Calculated properties

Q: What does PBEsol+DMFT give for a neutral Ba vacancy in BaFeNiP2 [C2] (30-atom cell)?
A: The largest lasting moment of a d shell in the paramagnet is 0.925 μB and the largest instantaneous moment of a d shell is 1.953 μB.

Task: estimate the PBEsol+DMFT result for calcium iron oxide (Ca3FeO4) [Pm-3m, cubic].
Answer: largest lasting moment of a d shell in the paramagnet 3.890 μB and largest instantaneous moment of a d shell 3.905 μB

Q: What does PBEsol+DMFT give for Al(Co) in cobalt tungsten phosphide (CoWP2) [P63/mmc, hexagonal] (1/8 substitution)?
A: The largest lasting moment of a d shell in the paramagnet is 0.135 μB and the largest instantaneous moment of a d shell is 1.318 μB.

Q: What does PBEsol+DMFT give for zirconium titanium tantalum nitride (ZrTi2TaN4) [P2/m, monoclinic]?
A: The largest lasting moment of a d shell in the paramagnet is 0.117 μB and the largest instantaneous moment of a d shell is 1.444 μB.

Task: estimate the PBEsol+DMFT result for η-carbide-type Cu2Ti4O.
Answer: largest lasting moment of a d shell in the paramagnet 0.429 μB and largest instantaneous moment of a d shell 1.688 μB

Task: estimate the PBEsol+DMFT result for V(Ba)^0 in barium chromium nickel arsenide (BaCrNiAs2) [I-4m2, tetragonal] (supercell of 25 atoms).
Answer: largest lasting moment of a d shell in the paramagnet 1.676 μB and largest instantaneous moment of a d shell 2.599 μB

Q: What does PBEsol+DMFT give for the (11-20) surface plane of vanadium chromium aluminum carbide (V3CrAl2C2) [P3m1, trigonal] (5.7 Å thick film)?
A: The largest lasting moment of a d shell in the paramagnet is 2.124 μB and the largest instantaneous moment of a d shell is 2.761 μB.

Task: estimate the PBEsol+DMFT result for V(Al)^0 (8-fold site) in iron aluminum silicide (Fe2AlSi) [Pm-3m, cubic] (supercell of 32 atoms).
Answer: largest lasting moment of a d shell in the paramagnet 0.605 μB and largest instantaneous moment of a d shell 1.739 μB

Q: What does PBEsol+DMFT give for the (110) surface plane of MnCoPtAl intermetallic [F-43m, cubic] (6.3 Å thick film)?
A: The largest lasting moment of a d shell in the paramagnet is 3.939 μB and the largest instantaneous moment of a d shell is 4.032 μB.

Task: estimate the PBEsol+DMFT result for Sb(As) in calcium yttrium nickel arsenide (CaYNi2As2) [P-3m1, trigonal] (12.5% Sb doping).
Answer: largest lasting moment of a d shell in the paramagnet 0.074 μB and largest instantaneous moment of a d shell 0.955 μB

Task: estimate the PBEsol+DMFT result for Ta(Nb) (5-fold site) in Nb2Hf2CN2 [Imm2, orthorhombic] (25% Ta doping).
Answer: largest lasting moment of a d shell in the paramagnet 0.098 μB and largest instantaneous moment of a d shell 1.683 μB

Q: What does PBEsol+DMFT give for Co5Pd3 intermetallic [I4/mmm, tetragonal]?
A: The largest lasting moment of a d shell in the paramagnet is 1.624 μB and the largest instantaneous moment of a d shell is 1.895 μB.

Q: What does PBEsol+DMFT give for the (110) surface of RuCo2Ni2Al5 [P4mm] (4.1 Å film)?
A: The largest lasting moment of a d shell in the paramagnet is 0.624 μB, the largest instantaneous moment of a d shell is 1.450 μB and the mass enhancement of the quasiparticles is 1.703.

Q: What does PBEsol+DMFT give for a neutral Ni vacancy (site 3 of 4) in Fe4CoNi7 [P-1] (24-atom cell)?
A: The largest lasting moment of a d shell in the paramagnet is 2.436 μB and the largest instantaneous moment of a d shell is 2.702 μB.

Task: estimate the PBEsol+DMFT result for N(O) in silver nickel oxide (Ag2NiO2) [R-3m, rhombohedral] (12.5% N doping).
Answer: largest lasting moment of a d shell in the paramagnet 1.606 μB and largest instantaneous moment of a d shell 1.737 μB

Task: estimate the PBEsol+DMFT result for a vanadium-for-Al substitution (6-fold site) in δ-Al3Pd2 (1/18 substitution).
Answer: largest lasting moment of a d shell in the paramagnet 2.357 μB and largest instantaneous moment of a d shell 2.727 μB